Crystal & Symmetry & Case & Method & DOS within ~0.2 eV of EF [states/eV per atom] \\
\hline
AuBiSe2 & P3m1 & on the lattice of AuBiS2 & DFT (LDA) & 0.344 \\